{"compound": "ordered Mg0.5Zn0.25Cd0.25Te", "space_group": "I-4, tetragonal", "method": "r2SCAN+D3(BJ)", "theoretical E_gap [eV]": 2.24}